First-principles data

CW (P-6m2, no. 187), isolated 3.06 nm thick (11-20) slab, number of atomic layers: 21, T: 300 K, transport axis: [0001] / PBEsol + non-self-consistent spin-orbit coupling on rescaled r²SCAN geometries (remark: not checked against measurements; functionals differ widely on its moments) / ballistic conductance per width 12.3 G₀/nm / ballistic conductance per cross-sectional area 0.312 ×10¹⁵ S/m² / ratio to the bulk's ballistic conductance per area 1.30 / ratio to the bulk's conductivity (at the same constant relaxation time) 0.942
AlPt (P2_13, no. 198), isolated 3.1 nm thick (110) slab, 54 atomic planes, both surfaces ending in Al 0.65 Å above the adjacent Al/Pt plane as cut, [001] transport direction, at 300 K / r2SCAN (remark: not checked against measurements) / ballistic conductance per width (Fermi level shifted by -0.2 eV) 11.0 G₀/nm / ballistic conductance per width (Fermi level shifted by -0.1 eV) 9.48 G₀/nm / ballistic conductance per width (Fermi level shifted by +0.1 eV) 9.42 G₀/nm / ballistic conductance per width (Fermi level shifted by +0.2 eV) 8.73 G₀/nm
W (Im-3m, no. 229), isolated 1.12 nm thick (110) slab, thickness: 5 atomic layers, top-side adsorbate: ordered N at 7 atoms/nm², temperature: 300 K, transport direction: [1-1-1] / RPBE on rescaled r²SCAN geometries (remark: not checked against measurements) / ballistic conductance per width 11.8 G₀/nm / ballistic conductance per cross-sectional area 0.809 ×10¹⁵ S/m² / ratio to the bulk's ballistic conductance per area 0.939 / ratio to the bulk's conductivity (at the same constant relaxation time) 0.620 / ratio to the clean film's ballistic conductance (along the same crystal direction) 0.702
NZr (Fm-3m, no. 225), isolated 2.98 nm thick (100) slab, number of atomic layers: 13, T: 300 K, transport axis: [001] / PBEsol + non-self-consistent spin-orbit coupling on rescaled r²SCAN geometries (remark: not checked against measurements) / ballistic conductance per width 36.9 G₀/nm / ballistic conductance per cross-sectional area 0.967 ×10¹⁵ S/m² / ratio to the bulk's ballistic conductance per area 0.919 / ratio to the bulk's conductivity (at the same constant relaxation time) 0.841
Ta2N (P-3m1), free-standing 1.78 nm thick (10-10) film, 20 atomic layers, both faces Ta-terminated and cut 0.89 Å above the next Ta layer, 300 K, current along [1-210] / RPBE on rescaled r²SCAN geometries (remark: not checked against measurements; functionals differ widely on its moments) / ballistic conductance per width (Fermi level shifted by -0.2 eV) 12.1 G₀/nm / ballistic conductance per width (Fermi level shifted by -0.1 eV) 12.3 G₀/nm / ballistic conductance per width (Fermi level shifted by +0.1 eV) 12.7 G₀/nm / ballistic conductance per width (Fermi level shifted by +0.2 eV) 13.1 G₀/nm
Ti (P6_3/mmc, no. 194), isolated 2.32 nm thick (0001) slab, number of atomic layers: 10, T: 300 K, transport axis: [11-20] / r2SCAN (remark: not checked against measurements; magnetic here, unlike the bulk, perhaps spuriously; functionals differ widely on its moments) / ballistic conductance per width (Fermi level shifted by -0.2 eV) 15.0 G₀/nm / ballistic conductance per width (Fermi level shifted by -0.1 eV) 15.2 G₀/nm / ballistic conductance per width (Fermi level shifted by +0.1 eV) 19.9 G₀/nm / ballistic conductance per width (Fermi level shifted by +0.2 eV) 25.8 G₀/nm
TiSi2 (Fddd), free-standing 0.87 nm thick (111) film, with a the shortest axis and c the longest, 14 atomic layers, both faces Si-terminated and cut 0.28 Å above the next Si layer, with 4.4 O atoms/nm² adsorbed in an ordered layer on the top face, 300 K, current along [10-1] / RPBE on rescaled r²SCAN geometries (remark: not checked against measurements; partly reconstructed from the ideal cut) / ballistic conductance per width 3.98 G₀/nm / ballistic conductance per cross-sectional area 0.352 ×10¹⁵ S/m² / ratio to the bulk's ballistic conductance per area 0.611 / ratio to the bulk's conductivity (at the same constant relaxation time) 0.286
CoSi (P2_13, no. 198), isolated 0.66 nm thick (100) slab, 12-atomic-layer slab, both sides Co/Si-terminated and cleaved 0.87 Å above the next Co/Si plane, top side covered by an ordered Cl overlayer (5.2 atoms nm⁻²), at 300 K, current parallel to the less conductive in-plane <100> axis / RPBE on rescaled r²SCAN geometries (remark: not checked against measurements; a lower magnetic state may have been missed; functionals differ widely on its moments) / ballistic conductance per width (Fermi level shifted by -0.2 eV) 1.70 G₀/nm / ballistic conductance per width (Fermi level shifted by -0.1 eV) 1.44 G₀/nm / ballistic conductance per width (Fermi level shifted by +0.1 eV) 2.40 G₀/nm / ballistic conductance per width (Fermi level shifted by +0.2 eV) 2.32 G₀/nm